First-principles data

Within MPB, on r2SCAN with the gap of HSE06, BaBe(PO4)F [#9] is found to have a minimum waveguide pitch (two guides, λ = 1310 nm) of 4213 nm.
Within r2SCAN meta-GGA, the (100) surface of Sc3Ga5O12 [Pm] is found to have a surface energy of 0.70 J m⁻².
Within r2SCAN meta-GGA, the (11-20) face of Cs4Tl2O [#166] is found to have a surface energy of 0.14 J m⁻².
Within a learned potential, in random cells that it relaxed and DFT didn't, Y3PtAl3Ge2 [#189] (pair: Al Ge) is found to have an E_ord (MLIP energies, cells relaxed with the MLIP and not DFT) of 174 meV/atom.
YCuAs2 [P4/nmm] was studied in r2SCAN meta-GGA, where its ρ_calc equals 6.70 g/cm3, its formation energy with respect to competing phases equals -22 meV/atom, its cohesive energy equals 4.37 eV per atom and its DOS at EF equals 0.21 per eV per atom.
CsV3O8 [#11] was studied in r2SCAN+rVV10, harmonic, where its lowest cell-doubling phonon frequency (r2SCAN, negative if imaginary) equals 20 1/cm, its r2SCAN maximum zone-center phonon frequency without the nonanalytic correction equals 1048 1/cm, its lowest zone-center optical phonon frequency from r2SCAN (imaginary modes shown as negative) equals 48 1/cm, its r²SCAN mean phonon frequency equals 398 1/cm, its phonon zero-point energy computed with the r2SCAN functional equals 73.9 meV/atom and its upper edge divided by lower edge of the lowest-frequency gap in the r2SCAN phonon spectrum (set to 1 without a gap) equals 1.2.
orthorhombic ZnSiN2 [Pna21] (temperature: 300, mass of: Zn, mass: 24.0) was studied in Boltzmann equation in the hybrid HSE06, with Zn's mass set to 24, where its wave-like tunneling fraction of κL at 300 K from the HSE06 Boltzmann transport equation with one element's atomic mass altered equals 0.37 %, its Γ_4ph/Γ_total of heat-carrying modes (300 K, BTE, HSE06, modified mass for one element) equals 2.3 %, its κL-weighted median phonon MFP at 300 K (HSE06 BTE, one element's atomic mass modified) equals 340.4 nm, its κL along a at 300 K (HSE06 BTE, one element's mass changed) equals 76.11 W/(m K), its κL along b at 300 K (BTE, HSE06, one element's mass modified) equals 79.08 W/(m K) and its κph parallel to c at 300 K from the Peierls–Boltzmann equation at the HSE06 level, with one element assigned a different mass equals 88.52 W/(m K).
The (11-20) surface of Sr3Nb2O8 [R-3m] was studied in r2SCAN+rVV10, where its surface energy equals 0.88 J m⁻².
Ca2Ru3Ir2B4 [#69] was studied in r2SCAN, intrinsic part, bands filled at 300 K, where its SHC for spin along the spin-current direction (r2SCAN) equals 164 ħ/e S/cm and its spin Hall conductivity σSH from the r2SCAN meta-GGA equals -37 ħ/e S/cm.
Sc2ZrO5 [Cmcm] was studied in Boltzmann equation in r2SCAN, where its off-diagonal share of the lattice thermal conductivity at 300 K from r2SCAN Boltzmann transport equals 3.66 %, its max-to-min anisotropy ratio of the phonon thermal conductivity at 300 K from r²SCAN BTE calculations equals 1.41, its lowest directional κL at 300 K (r2SCAN, phonon BTE) equals 10.30 W/(m K), its ⟨Γ/ω⟩ (phonon BTE, r2SCAN, 300 K) equals 1.57 %, its orientation-averaged phonon thermal conductivity at 300 K from r²SCAN Boltzmann transport calculations equals 12.82 W/(m K) and its mean phonon thermal conductivity κph at 300 K and 20 nm grain size calculated with the r2SCAN functional equals 4.67 W/(m K).
Within r2SCAN meta-GGA, BiTa7O19 [#188] is found to have a ρ_calc of 8.78 g/cm3, a formation energy with respect to competing phases of -10 meV/atom and a cohesive energy of 7.10 eV per atom.
The (0001) face of SrCu4As2 [#166] was studied in r2SCAN+rVV10, where its surface energy equals 1.24 J m⁻².
Within r2SCAN+rVV10, the (010) face of Cu2CdGeTe3Se [#8] is found to have a surface energy of 0.64 J m⁻².
Within r2SCAN meta-GGA, HoMn2PN [#63] is found to have a volume per atom of 13.8 A^3/atom.
Within r2SCAN meta-GGA, the (112) surface of Mg2TeSe [P-4m2] is found to have an ionization potential of 6.12 eV.
Ba2CuUO6 [#87] was studied in r2SCAN meta-GGA, where its volume per atom equals 14.9 A^3/atom.